* HfRu$_4$Sn$_3$ (#139): DFT-r2SCAN interband ε2 (3 eV) 16, interband ε2 (5 eV) 15
* Ca$_3$Ga$_2$Al$_9$ (#71): DFT-r2SCAN permittivity at 633 nm (ε1) -5.0, permittivity at 633 nm (ε2) 30
* SrCoGa$_4$ (#51): DFT-r2SCAN quadrupole coupling size (Co) 7.64 MHz, highest NQR line (Co) 1.61 MHz
* Cs$_2$Ce$_3$S$_6$ (#12): r2SCAN+rVV10 formation energy -2.11 eV/atom
* Ti$_8$Ni$_3$Ru (#123): DFT-r2SCAN bulk modulus 157 GPa
* HfMoSn (I4mm): DFT-r2SCAN computed band gap 0.00 eV
* Sc$_8$P$_4$Se$_3$ (#12): DFT-r2SCAN mean Bader charge (Sc) 1.54 e, mean Bader charge (P) -1.94 e, mean Bader charge (Se) -1.53 e
* Sr$_2$GeO$_4$ (#62): r2SCAN shifted to the HSE06 gap refractive index at long wavelengths 1.78, electronic permittivity 3.15, refractive index at 589 nm 1.80, birefringence at long wavelengths 0.047, birefringence at 589 nm 0.049, Abbe number 49
* CaCuMg14O16 (P4/mmm): DFT-r2SCAN effective density of valence states at 300 K 2.7e+20 per cm³, distance to the next valence band of its spin 1.47 eV, distance to the valence top of the other spin 0.42 eV
* Cs$_2$SnF$_6$ (#164): DFT-r2SCAN electron density of states mass 0.66 m_e, effective density of conduction states at 300 K 1.3e+19 per cm³, distance to the next conduction band 3.05 eV, hole mass 42 m_e, hole density of states mass 41 m_e, effective density of valence states at 300 K 6.7e+21 per cm³
* Rb$_2$SnSb$_2$Se$_6$ (#147): r2SCAN+rVV10 shifted to the HSE06 gap refractive index at long wavelengths 2.67, electronic permittivity 7.15, refractive index at 589 nm 3.04, birefringence at long wavelengths 0.393, birefringence at 589 nm 0.708, onset of direct absorption at 1 per μm 1.69 eV
* Mg$_{10}$PtBi$_4$ (#87): r2SCAN shifted to the HSE06 gap with spin–orbit coupling computed onset above band gap 0.00 eV, onset of direct absorption at 10 per μm 1.13 eV, direct absorption at 589 nm 57 per μm, efficiency of an ideal solar cell 0.5 μm thick by direct absorption 2.4 %
* PtAg (#59): DFT-r2SCAN electrons per atom (filled shells, Pt 5d) 9.1, band centre from the Fermi level (filled shells, Pt 5d) -2.83 eV, electrons per atom (filled shells, Ag 4d) 9.9, band centre from the Fermi level (filled shells, Ag 4d) -4.55 eV
* Ca2IrN2 (I4/mmm): DFT-r2SCAN field gradient Vzz (Ca) 0.27 ×10²¹ V/m², field gradient's asymmetry (Ca) 0.00, quadrupole coupling size (Ca) 0.267 MHz, highest NQR line (Ca) 0.057 MHz, field gradient Vzz (N) -5.75 ×10²¹ V/m², field gradient's asymmetry (N) 0.00
* C$_{28}$H$_{34}$N$_4$O$_2$ (#2): r2SCAN+rVV10 mean Bader basin volume (C) 9.5 Å³, mean Bader basin volume (H) 6.1 Å³, mean Bader basin volume (O) 16.9 Å³, mean Bader basin volume (N) 12.7 Å³
* YbNiSi$_2$ (#63): DFT-r2SCAN interband ε2 (0.5 eV) 64, interband ε2 (0.75 eV) 62, interband ε2 (1 eV) 27, interband ε2 (1.25 eV) 17, interband ε2 (1.5 eV) 13, interband ε2 (2 eV) 10
* Na2UN3 (C2/m): DFT-r2SCAN hole mass (along b) 0.86 m_e, hole mass (at 6° from a) 1.9 m_e, hole mass (at 6° from the normal to the ab plane) 11 m_e
* La$_2$In$_3$Bi$_3$ (#47): r2SCAN+rVV10 plasma frequency 5.17 eV, rms Fermi velocity 8.19 ×10⁵ m/s, resistivity times mean free path 16.1 ×10⁻¹⁶ Ω m², lowest plasma frequency 3.69 eV, highest plasma frequency 6.13 eV, resistivity times mean free path along best axis 12.0 ×10⁻¹⁶ Ω m²
* CaSnF$_4$ (#123): DFT-r2SCAN elastic constant (C11) 117 GPa, elastic constant (C12) 66.8 GPa, elastic constant (C13) 58.3 GPa, elastic constant (C33) 147 GPa, elastic constant (C44) 25.7 GPa, elastic constant (C66) 42.2 GPa
* Y$_2$ScSb$_2$ (#127): r2SCAN+rVV10 states at the Fermi level 0.55 per eV per atom
* Na$_2$Cr$_2$HfS$_6$ (#12): DFT-r2SCAN sizes of spin moments (with spin-orbit coupling, Cr) 2.75 μB
* Rb$_4$PbPa$_3$O$_{12}$ (#229): DFT-HSE06 computed gap of one spin 3.19 eV
* CsBSe$_2$ (#15): r2SCAN+rVV10 distance to the next valence band 0.21 eV
* Fe$_5$NiPt$_6$ (#65): DFT-r2SCAN magnetisation 1.38 T, spin polarisation at Fermi level -45 %
* Fe$_5$Rh$_2$Pt$_5$ (#12): DFT-r2SCAN formation energy -0.21 eV/atom
* Fr$_3$Cu$_2$Cl$_6$ (#139): r2SCAN+rVV10 nearest neighbours (Cu–Cl) 2.39 Å, nearest neighbours (Fr–Cl) 3.43 Å
* Yb(BH$_4$)$_2$ (#84): DFT-r2SCAN nearest neighbours (B–H) 1.21 Å, nearest neighbours (Yb–H) 2.28 Å
* Zr$_4$PdGa (#97): DFT-r2SCAN interband ε2 (3 eV) 12, interband ε2 (5 eV) 9.3
* Ac$_3$WO$_7$ (#63): r2SCAN+U computed band gap 1.61 eV
* ZnSe$_3$O$_9$ (#9): DFT-r2SCAN bulk modulus 25 GPa
* MgNiAl4O8 (R3m): r2SCAN+U electrons per atom (filled shells, Ni 3d) 8.2, band centre from the valence band top (filled shells, Ni 3d) -2.28 eV, electrons per atom (filled shells, Al 3p) 0.7, band centre from the valence band top (filled shells, Al 3p) -4.87 eV, electrons per atom (filled shells, O 2p) 5.2, band centre from the valence band top (filled shells, O 2p) -3.64 eV
* Mn$_{17}$Si$_2$C$_4$ (#11): DFT-r2SCAN shear modulus 84.7 GPa, Young's modulus 204 GPa, Poisson ratio 0.21, density 6.65 g/cm³, hydrostatic bulk modulus 115 GPa, universal anisotropy index 0.21